Calculations on TiWNi6(0001) surface (space group P-6m2) with r²SCAN (remark: on the TiNi3 side of (0001), with the saddle 0.50 eV below the gas) yield a barrier to splitting gaseous H2O in r2SCAN of 0.00 eV.
With r²SCAN, we obtain for the (111) surface of Mn5Fe (space group Cmmm) a surface energy of 2.0 J/m2.
Calculations on Mn2FePb3 (space group Cmmm) with r²SCAN yield a largest atomic moment of 3.85 μB, a magnetisation of 0.87 T, a size of the spin polarisation at Fermi level of 1 % and a lead of parallel spins over the best other order of 44 meV per magnetic atom.
With r²SCAN, we obtain for Fe11Si5 (space group Pm-3m) a density of 7.40 g/cm³, an energy above competing phases of 64 meV/atom, a cohesive energy of 4.83 eV/atom and a states at Fermi level of 0.53 per eV per atom.